DFT results

PBEsol run on tetragonal Ba-122, +2% (001) biaxial strain finished: strain normal to the (001) plane = -2.634 %